ωB97M-V//ωB97X-D3(BJ) predicts that the gas-phase dissociative ionization e⁻ + SnMe3(OPh) → SnMe3 + OPh⁺ + 2 e⁻ (remark: not checked against measurements) has a thermochemical threshold energy at 0 K of 11.51 eV.

B2GP-PLYP-D3(BJ)//ωB97X-D3(BJ) gives gas-phase negative ion formation via e⁻ + SiF3(OAc) → SiF2(OAc) + F⁻ (remark: not checked against measurements) a thermochemical threshold energy at 0 K of 3.58 eV.

r2SCAN+rVV10 predicts that acetylacetone (enol) adsorbed on bare monoclinic HfO2(-111) (coverage 0.76 per nm², intact) (remark: at best metastable, as a reacted form is lower in r2SCAN+rVV10) has a deformation energy of the surface of 1.65 eV, a deformation energy of the adsorbate of 2.68 eV, an interaction energy of the deformed adsorbate and surface of -6.51 eV and a nonlocal dispersion term of the adsorption energy of -0.65 eV.

ωB97X-D3(BJ) gives gaseous SiH(NMe2)2⁺ (singlet, cation of: bis(dimethylamido)hydridosilicon) a zero-point energy of 4.828 eV.

RPBE//r2SCAN+rVV10 predicts that the reaction AlMe3 → AlMe2* + Me* (dissociative adsorption) on Mo(110) clean surface (1.12 nm² cell) (remark: not checked against measurements) has an adsorption energy before reaction (negative if bound) of -0.56 eV and a reaction energy (from the separated reactants to the product) of -1.15 eV.

B2GP-PLYP-D3(BJ)//ωB97X-D3(BJ) predicts that gas-phase negative ion formation via e⁻ + SiCl2(SH) → SiCl(SH) + Cl⁻ (remark: not checked against measurements) has a thermochemical threshold energy at 0 K of -0.69 eV.

PBEsol + Kubo-Greenwood gives randomly placed W vacancies in W2N (I41/amd) (3.1 per 100 lattice sites, or 5% of the W sites, atoms at rest, averaged over directions) (remark: not checked against measurements) a residual resistivity of 80.9 μΩ cm and a residual resistivity per defect concentration of 26 μΩ cm per % of sites.

r2SCAN+rVV10//rev-vdW-DF2 gives atomic H adsorbed on Rh(111) precovered with 6.0 CH3C per nm² (1.01 nm² cell) (remark: the same calculation in rev-vdW-DF2 missed its lab check on clean surfaces; the slab's lower magnetic state isn't used) a formation energy (against H2(g)) of -0.64 eV and a change in adsorption energy from the clean surface (positive if weaker) of -0.01 eV.

PBE0-D3(BJ)//ωB97X-D3(BJ) predicts that the gas-phase dissociative ionization e⁻ + TeCl(NHMe) → TeCl⁺ + NHMe + 2 e⁻ (remark: not checked against measurements) has a thermochemical threshold energy at 0 K of 10.96 eV.

transition-state theory on optB88-vdW//r2SCAN+rVV10 gives the reaction Ru(chd)(CO)3 → Ru(chd)(CO)2* + CO (Ru(chd)(CO)3 = tricarbonyl(1,3-cyclohexadiene)ruthenium) on amorphous TiO2 film surface with an areal OH density of 4.1/nm² (1.46 nm² cell, gas at 10 Pa) (remark: r2SCAN+rVV10 missed its lab check on sticking probabilities; a lower path may exist; one patch of a glass that a learned potential made) a log10 of the net rate per site in s⁻¹, ignoring competing reactions (150 °C) of -9.2, a log10 of the net rate per site in s⁻¹, ignoring competing reactions (250 °C) of -7.6, a log10 of the net rate per site in s⁻¹, ignoring competing reactions (350 °C) of -6.5 and a log10 of the net rate per site in s⁻¹, ignoring competing reactions (450 °C) of -5.7.

harmonic transition-state theory on r2SCAN+rVV10//rev-vdW-DF2 gives bond scission in CHOH* to give CH* and OH* on the N-terminated ε-TaN(10-11) slab (remark: the same calculation in rev-vdW-DF2 missed its lab check on barriers) a log10 of the forward rate constant in s⁻¹ (200 °C) of 12.9, a log10 of the forward rate constant in s⁻¹ (300 °C) of 13.0, a log10 of the forward rate constant in s⁻¹ (400 °C) of 13.0 and a log10 of the backward rate constant in s⁻¹ (300 °C, per site at unit coverages) of -9.6.

r2SCAN+rVV10 gives a surface Ni atom (bonded to 5 Si, and to Se of the adsorbate; level with the adsorbate-free surface's top heavy atom) beside reacted H2Se (split into Se (on Ni and Si) and 2 × H (on Si)) on pristine NiSi(010) in the Pnma setting with b as the smallest lattice parameter (coverage 0.89 per nm²) (remark: the thin slab distorts; the surface is metastable, as it has a lower form; other products may be lower) a shortest bond length Ni-Si of 2.31 Å, a longest bond length Ni-Si of 2.56 Å and a bond length Ni-Se (to the adsorbate) of 2.37 Å.